DFT results

Task: estimate the r²SCAN result for InRhVO₆ (No. 4).
Answer: atomic volume 12.2 Å³/atom

Q: What does HSE06 give for marcasite-type OsP2 (Pnnm)?
A: The computed bandgap energy is 1.42 eV.
In experiments on OsP2 (Pnnm), the optical gap is 1.2 eV (ceramic, 298 K, diffuse reflectance).